DFT results

Calculations on a free-standing wire, 0.85 nm across and running along [2-1-10], of tungsten carbide (space group P-6m2, #187) (16 atoms per repeat, as W8C8, 300 K, current along the wire) with PBEsol + non-self-consistent spin-orbit coupling on rescaled r²SCAN geometries (remark: not checked against measurements; functionals differ widely on its moments; its moments gain little, and may vanish with more k-points; run without spin, though it may be magnetic) yield a ballistic conductance G with a rigid -0.2 eV shift of the Fermi level of 4.55 G₀, a ballistic conductance G with a rigid -0.1 eV shift of the Fermi level of 5.58 G₀, a ballistic conductance G with a rigid +0.1 eV shift of the Fermi level of 5.42 G₀ and a ballistic conductance G with a rigid +0.2 eV shift of the Fermi level of 6.69 G₀. Calculations on the gas-phase oxidative addition Ru(CH3)Cp(CO) + HI → RuH(CH3)CpI(CO) with PW6B95-D3(BJ)//ωB97X-D3(BJ) (remark: the same calculation in ωB97M-V missed its lab check on transition metals' reaction enthalpies) yield a molar reaction enthalpy Δ_rH at T = 298 K of -136.2 kJ mol⁻¹.